First-principles data

Task: estimate the r2SCAN+rVV10 result for the reaction Ti-O + CH3OH → Ti-OCH3 + H-O of one molecule with one Ti-O bond in glassy TiO2 (molecular precursor state at one 101° Ti–O–Ti bridge selected for a low transition state, bond to be broken 1.84 Å, 6 O on the attacked Ti, 2 Ti on the leaving O) (remark: a learned potential made the glass; other bonds change too).
Answer: Bader charge on the attacked Ti atom 2.32 e, net atomic charge of the leaving O from Bader analysis -1.12 e, Bader charge of the oxygen from the molecule -1.17 e and QTAIM charge of the transferred H atom 0.65 e